Calculated properties

Calculations on a Hg dopant on a Si site (Hg_Si) in β-trisilicon tetranitride (P6_3/m, no. 176) (charge -1, spin 1/2, about Cs symmetry, nucleus: N with 2 Si at 1.65 to 1.66 Å and 1 Hg at 2.07 Å, 3.39 Å from the atom with the most spin, mean of 2 alike) with HSE06 yield a smallest-magnitude principal value of the ¹⁴N hyperfine tensor of -0.53 MHz, an intermediate-magnitude principal value of the ¹⁴N hyperfine tensor of -0.80 MHz, a ¹⁴N HFC tensor principal value of greatest magnitude of 8.98 MHz and a core-polarization contribution to the ¹⁴N isotropic hyperfine coupling constant of -2.88 MHz.
Calculations on the Li-Ca pair (Li_i–Ca_Ga) in β-gallium sesquioxide (charge +1, spin 1/2, on the Ga site with 6 O at a mean 2.00 Å, about C1 symmetry, nucleus: Ga with 6 O at 1.94 to 2.07 Å, 2.07 Å from the atom with the most spin) with DD-PBE0 on HSE06 geometries yield a ⁶⁹Ga quadrupole coupling constant of 17.1 MHz and a Voronoi atomic spin population ρ of -0.005 electrons.
With HSE06, we obtain for interstitial B (B_i) diffusion in hexagonal lanthanum sesquioxide (P-3m1, no. 164) (path: the lowest for long-range travel within one plane, charge -1) (remark: a change of spin could lower the barrier; a rival form or path lies close; the supercell may bias an open shell's anisotropy; not checked against measurements) a slope of migration energy vs. tensile biaxial strain in the (001) plane of -6 meV/%, a (∂E_m/∂ε)_min over orientations, uniaxial stress along [100], tension positive of -53 meV/% and a max. dE_m/dε over orientations (uniaxial stress ∥ [100], tensile ε > 0) of 53 meV/%.
Calculations on S-substituted SiGe (F-43m, 1.56% S occupancy on the Si site, 3.7×10²⁰ cm⁻³) (chemically ordered alloy, ordered neutral dopants, lattice constants fixed at pristine r2SCAN values, dopant site symmetry -43m, SOC neglected) with r2SCAN (remark: not checked against measurements; another form is close in energy, and other methods may prefer it; its carriers are neither clearly free nor bound) yield a valence-band shift ΔE_v relative to the undoped crystal, aligned at the host cores of -0.047 eV, a retained spectral weight at the valence band maximum (VBM) of 97 % and a S contribution to the valence band maximum of 0.8 %.
With rev-vdW-DF2, we obtain for the band of the rock of CH3 bonded to Si (mixed with the antisymmetric Si-C stretch of CH3 bonded to Si; the 2nd highest in wavenumber of 3 such; 2 modes per cell) at the reacting site before the step O-SiMe3* + AlCl3 → O-AlCl2* + SiMe3Cl (earlier: SiMe3(NMe2) binds at O-H and loses NMe2 as HNMe2) on α-cristobalite SiO2(101) with 4.9 single silanols per nm² (1.6 nm² cell) (remark: not checked against measurements) a surface-normal component of the infrared intensity per cell of 0.5 km/mol.
With r2SCAN+rVV10, we obtain for the reaction Hf-O + H2 → Hf-H + H-O of one molecule with one Hf-O bond in La2Hf2O7 (amorphous) (at one 2.15 Å bond picked for a low transition state and for a low product, with the attacked Hf bonded to 6 O, and the leaving O to 2 Hf and 2 La at angles of 90°, 123° and 126° to the bond, before the molecule comes) (remark: a learned potential made the glass) a net atomic charge on the attacked Hf (Bader) of 2.58 e and an AIM charge on the departing oxygen atom of -1.37 e.
Calculations on interstitial C (C_i) diffusion in nickel disilicide (Fm-3m, no. 225) (at the highest-energy saddle point for 3D diffusion, C coordinated by 2 Si and 2 Ni) with r2SCAN yield a d_min(C-Si) of 1.76 angstrom, a d_min(C-Ni) of 2.12 angstrom, a d(C–nearest ideal Si site) of 1.51 angstrom and a jump length of C of 1.25 angstrom.
With PBE0-D3(BJ)/SMD//B3LYP-D4, we obtain for the aqueous reaction Si(CH3)3(NHSiF3) + HF → Si(CH3)3(NH2) + SiF4 (undissociated molecules at 1 mol/L in pure water, no explicit solvent) (remark: checked against only a few measurements; the continuum hydrates HF too weakly) a reaction free energy at 25 °C of -26.8 kJ mol⁻¹.
Calculations on a Zn atom (bonded to 3 O at 1.88 to 1.89 Å) in amorphous In-Ga-Zn oxide (In:Ga:Zn = 5:1:6) (defect-free, quenched sample 5) with r2SCAN (remark: such values missed their lab check; a learned potential made the glass) yield a C_Q(⁶⁷Zn) of 57.9 MHz and a quadrupolar asymmetry parameter η_Q of 0.13.
Calculations on perovskite-type CaTiO3 with 2 Na on the Ca sublattice and 1 vacancy on the O sublattice per 8 formula units (minimum-energy configuration among those sampled, fully optimized, P1 symmetry, a ≤ b ≤ c in pseudocubic notation) with PBEsol (remark: not checked against measurements) yield an a-axis lattice constant of 3.787 angstrom, a b of 3.810 angstrom, a c lattice parameter of 3.839 angstrom and a volume per f.u. of 55.38 Å³.
Calculations on an O atom (bonded to 3 In and 1 Zn; 2.45 Å from the defect) at two interstitial H from a split H2 (charge 0; as one H on metal and a hydroxyl; the metals nearest to either H are Zn at 1.8 Å, In at 2.0 Å, Zn at 2.5 Å, In at 2.6 Å and In at 2.6 Å) in amorphous indium-zinc oxide (2:1 In:Zn) with HSE06 on r2SCAN geometries (remark: such values missed their lab check; a learned potential made the glass) yield a ¹⁷O quadrupole coupling constant (C_Q) of 2.53 MHz.
Calculations on dissolved Ta in gold dialuminide (Fm-3m, no. 225) (Δμ_i ≤ 0 and vacancy E_f ≥ 0 as the only bounds on the rich limits, no limits from other compounds) with PBEsol on r2SCAN geometries (remark: the same calculation in r2SCAN missed its lab check) yield an Au-rich equilibrium activation enthalpy of diffusion via V_Al, with its most stable site as the zero of energy of 2.34 eV and an activation energy for Al-vacancy-mediated diffusion at equilibrium under Al-rich conditions, referenced to the most stable site of 3.02 eV.